| Crystal | Case | Method | Remark | Log10 of the Eyring rate per bond in s⁻¹ (80 °C, 1 mol/L of etchant) | Log10 of the Eyring rate per bond in s⁻¹ (160 °C, 1 mol/L of etchant) |
|---|---|---|---|---|---|
| aqueous cleavage of the Si-O bond of SiH3-OSiH3 (a cluster model of hydrogen silsesquioxane) by acid hydrolysis with H3O⁺ | 3 further explicit waters, etchant at 1 mol/L, associative path | ωB97M-V/C-PCM//B3LYP-D4 | this method missed its lab check; the change with temperature is unreliable; probably too high, as the hydronium must stay beside the bond | -0.6 | 0.5 |